First-principles data

1. gas-phase dissociative electron attachment e⁻ + SnMe3(NHMe) → SnMe2(NHMe) + CH3⁻: CCSD(T)//ωB97X-D3(BJ) (remark: not checked against measurements) thermodynamic energy threshold E_thr at 0 K 2.82 eV
2. second transition state in the aqueous cleavage of the Si-O bond of SiH2(SiH3)-OH (a cluster model of silicon) by water (helped by H3PO4), 3 further explicit waters, etchant at 1 mol/L, associative path; at this point: Si-O breaks and H transfer: B3LYP-D4/C-PCM interatomic distance r(Si-O) for the bond to the departing group 2.728 Å, magnitude of the imaginary vibrational frequency 556 cm⁻¹
3. outward diffusion of Si at the ferromagnetic Ni(100) surface, 1.8 Si atoms/nm², from its most stable site 2.15 to 4.3 Å deep to that on the surface: r²SCAN+rVV10 on rescaled rev-vdW-DF2 geometries (remark: not checked against measurements; metastable, as a structure with a displaced host atom lies over 1 eV lower; the saddle leads to a state with a displaced host atom; not the effective barrier, as the route passes a lower minimum that would trap the atom) energy of the saddle point relative to the starting site, without zero-point energy 0.15 eV
4. CHOH on CO-precovered Ru(10-15) (8.9 CO/nm²), surface cell area 1.35 nm²: RPBE//rev-vdW-DF2 (remark: the same calculation in rev-vdW-DF2 missed its lab check on clean surfaces; the search may have missed a lower arrangement of the layer) formation energy relative to CH4(g), H2O(g) and H2(g) 2.66 eV, change in adsorption energy relative to the clean surface (positive = weaker binding) 1.16 eV
5. solid Bi(C8H18PS2)3 (C8H18PS2 has SMILES CC(C)CP(=S)([S-])CC(C)C), molecular crystal, space group P21/c, 4 formula units per primitive cell: PBE0-D4//rev-vdW-DF2 (remark: the same calculation in rev-vdW-DF2 missed its lab check on differences between like compounds) electronic energy change on sublimation (no vibrational terms) 174.1 kJ/mol, sublimation enthalpy at 298 K from the static energy with a −2RT correction 169.2 kJ/mol, D4 term of the sublimation energy excluding zero-point and thermal effects 197.6 kJ/mol
6. the reaction CH3C(O)2CHC(CH3)O* + O* → CH3C(O)2CHC(CH2)O* + OH* on Ir(100): optB88-vdW//rev-vdW-DF2 (remark: not checked against measurements) ΔE of reaction with adsorbates at infinite separation -0.67 eV
7. substitutional defect Zn_Se in an unsupported 2H-WSe2 sheet one monolayer thick: r²SCAN+rVV10 with spin–orbit coupling (remark: such values missed their lab check) (0/1+) level relative to the valence band maximum -0.13 eV, (0/1+) level's depth below the conduction band minimum 1.54 eV, ε(+1/0) vs. vacuum -5.22 eV, (1−/0) level relative to the valence band maximum 1.04 eV, (1−/0) level's depth below the conduction band minimum 0.38 eV, ε(0/-1) vs. vacuum -4.05 eV
8. ZrN (#225), S bound to the Zr vacancy, S adjacent to 1 N: RPBE on rescaled r²SCAN geometries (remark: not checked against measurements; the lowest interstitial has a host atom off its site, which may take a high barrier to reach; in the undisturbed crystal it would dissolve less, bind to vacancies much more strongly and perhaps move faster; the small cell strains the interstitial, raising its energy) ZPE-uncorrected E_bind(S_i–vacancy) with attraction taken as positive 1.68 eV, S–vacancy binding energy (relative to interstitial S, positive for attraction, with r2SCAN ZPE correction) 1.70 eV
9. CNH adsorbed on Al/Cu-terminated η2-CuAl(001) (axes b < c < a): r²SCAN+rVV10//rev-vdW-DF2 (remark: the same calculation in rev-vdW-DF2 missed its lab check) formation energy relative to CH4(g), NH3(g) and H2(g) 2.61 eV
10. a-Ga-Zn-O (cation ratio Ga:Zn = 5:1), Ga atom (with a share of the trapped electrons; neighbours O at 1.87, 1.97 and 2.02 Å; nearest metal Ga at 2.54 Å; 1.38 Å from the defect) at an O vacancy holding one H (charge -1; as H on metal; the missing O was bonded to 2 Ga and 1 Zn; nearest metals Ga at 1.4 Å, Ga at 1.8 Å, Zn at 2.8 Å, Ga at 3.2 Å and Ga at 3.3 Å): r²SCAN ΔSCF (remark: not checked against measurements; a learned potential made the glass; metals trap two of the electrons; without the cell's charged background, about 0.2 eV higher per unit of positive charge) Ga 2p chemical shift in binding energy, referenced to the average of all Ga sites in the defect-free film -0.21 eV
11. Nb (#229), suspended (110)-oriented film, 0.7 nm in thickness,, 3 layers of atoms, upper face decorated with ordered nitrogen adatoms at an areal density of 6.4 nm⁻²: PBEsol on rescaled r²SCAN geometries (remark: not checked against measurements) adsorption energy per N atom relative to ½ N2 (negative = bound, no ZPE) -1.96 eV
12. β-Ga2O3, Mg_Ga–V_Ga, on Ga bonded to 4 O at 1.84 Å on average and Ga bonded to 6 O at 2.00 Å on average, magnetization 2 μB per cell at charge -2 and 1 μB per cell at charge -3, not the lowest-energy form at charge -3: DD-r²SCAN + one-dimensional multiphonon theory with HSE06 coupling (remark: the pair isn't bound at some charges; the host also self-traps holes; its two charges lie on unlike sites; from an extrapolated curve; other routes probably dominate; such values missed their lab check badly, and real capture can be far faster) direct nonradiative multiphonon hole capture cross section at room temperature, initial charge state -3 7.8e-22 cm²
13. Si3N4 (β phase) (10-10), bare prior to replacing 2 N with 3 O (6.0 per square nanometre), recoil ejection of SiO from the surface, SiO with its shared ligands kicked outward normal to the surface, its Si bonded to 3 surface O atoms and its O atoms making 1 bonds to surface Si, Si 2.42 Å under the uppermost atom, 1.32 nm², 0 K: PBEsol on r²SCAN geometries (remark: not checked against measurements) unrelaxed binding energy of SiO (cost of removal as a neutral unit, all atoms fixed) 16.71 eV
14. gaseous Mg(NEt2)(OH), name: (diethylamido)(hydroxo)magnesium: binary-encounter-Bethe (BEB) theory on G0W0 levels//ωB97X-D3(BJ) (remark: not checked against measurements) total EI cross section (8 eV) 0.0740 Å², total EI cross section (10 eV) 0.524 Å², total EI cross section (12 eV) 1.26 Å², total EI cross section (15 eV) 3.32 Å², total EI cross section (20 eV) 7.59 Å², total EI cross section (30 eV) 13.7 Å²
15. a-Ga-Zn-O (cation ratio Ga:Zn = 1:2), O atom (bonded to 4 Zn; 3.06 Å from the defect) at interstitial H (charge +1; as a hydroxyl; nearest metals Ga at 2.4 Å, Zn at 2.5 Å, Zn at 2.5 Å, Zn at 2.7 Å and Zn at 2.7 Å): r²SCAN (remark: not checked against measurements; a learned potential made the glass; includes a lasting rearrangement of the glass; without the cell's charged background, about 0.2 eV higher per unit of positive charge; with the core hole its sign may differ) O 1s XPS binding energy shift (initial-state approximation) referenced to the mean of all O sites in the defect-free film -0.28 eV, initial-state chemical shift of the O 1s XPS binding energy from the same atom's defect-free value -0.14 eV
16. aqueous conversion of [Zr(C3H3O4)(OH)(H2O)4]²⁺ (pentagonal bipyramidal, singlet, ligand bound by 2 carboxyl O, protonated at carboxyl O) to [Zr(C3H3O4)(OH)(H2O)5]²⁺ (dodecahedral, singlet, ligand bound by 2 carboxyl O, protonated at carboxyl O), balanced by liquid water; ligand, in any protonation state: malonate: ωB97M-V/SMD//B3LYP-D4 with no outer waters (remark: not checked against measurements) ΔG° at 25 °C 4.4 kJ/mol
17. a-In-Zn-O (cation ratio In:Zn = 1:2), Zn atom (bonded to 4 O; to 5 O without the defect; 2.17 Å from the defect) at an O vacancy (charge 0; the missing O was bonded to 1 In and 3 Zn; nearest metals Zn at 1.6 Å, In at 1.6 Å, Zn at 2.2 Å, Zn at 2.8 Å and In at 3.3 Å): r²SCAN (remark: such values missed their lab check; a learned potential made the glass; it may ionize in a larger cell) C_Q(⁶⁷Zn) -12.3 MHz, EFG tensor asymmetry 0.69
18. H-terminated 4H-SiC(000-1), one H per top C atom, etch step (*Si)3CH + I(g) → (*Si)3C• + HI(g) (I• taking H), 0.98 nm² surface cell: HSE06-D3(BJ)//r²SCAN+rVV10 with a ωB97M-V cluster correction (remark: not checked against measurements; on the hexagonally stacked one of this polytype's two terraces; without the halogen atom's spin-orbit coupling) energy change of reaction, separated reactants to products after desorption 1.24 eV
19. H-terminated Si(110) (one H per surface Si atom), etch step (*Si)Si(OH)3 + H2O(g) + H2O(g) → *SiH + H2O(g) + Si(OH)4(g) (H2O breaking the last Si-Si back bond, with a second H2O as the proton's relay; once the site has reacted with 2 H2O), 1.25 nm² surface cell: transition-state theory on r²SCAN+rVV10 (remark: this method missed its lab check on barriers; a lower path may exist; in some methods the barrier is that of a needless saddle; the relay never takes the proton) log10(k/s⁻¹) for barrier crossing from the adsorbed state at 25 °C -9.6, log10(k/s⁻¹) for barrier crossing from the adsorbed state at 250 °C -0.3, log10(k/s⁻¹) for barrier crossing from the adsorbed state at 600 °C 4.6
20. monoclinic HfO2 (P21/c), Ir on Hf's site, charge +2, spin 3/2, about C1 symmetry, nucleus: Hf with 7 O at 2.02 to 2.40 Å, 3.39 Å from the atom with the most spin: r²SCAN on HSE06 geometries (remark: the ground state is unsure) net unpaired spin inside the atomic Voronoi polyhedron 0.004 electrons
21. a 3-atom Fe cluster on monolayer MoSe2, unreacted with the surface: r²SCAN+rVV10 (remark: this method missed its lab check; rests on an intact structure that is metastable against reacting with the surface; the flat form isn't level) relative energy of the upright or heaped isomer with respect to the flat-lying isomer -0.04 eV
22. Al2O3 on Al0.25Ga0.75N(0001), O atom (bonded to 3 Al at 1.74 to 1.79 Å; 2.9 Å from the defect's centre; 1.2 Å into the amorphous Al2O3 from the interface at the N face (000-1) of Al0.25Ga0.75N) at an N dangling bond (backed by three Al) with S in place of the N (charge 0; 0.7 Å into the Al0.25Ga0.75N from the interface at the N face (000-1) of Al0.25Ga0.75N) in a stack: HSE (remark: one small model of the interface; the glass has partly ordered) net charge on O from ground-state IAO population analysis -0.91 e
23. Pt-atom interstitial in amorphous SiCN:H film material with hydrogen concentration of 39 at.%, defect charge +3, EF at mid-gap, mean over cells (lowest-energy site in each): HSE06 on r²SCAN geometries (remark: not checked against measurements; the glass is a bond-switching model; charge or spin leaves the guest in some cells; the glass settled further in some cells) solution energy relative to an isolated Pt atom 1.68 eV
24. wurtzite GaN (P63mc), F on N's site next to Mn on Ga's site, charge -1, spin 5/2, about C1 symmetry, nucleus: Ga with 4 N at 1.91 to 1.96 Å, 3.19 Å from the atom with the most spin: HSE (remark: the isotropic part lacks core polarization) Fermi contact term for ⁶⁹Ga 9.53 MHz, dipolar hyperfine coupling T(⁶⁹Ga) (A∥ = A_iso + 2T) 0.68 MHz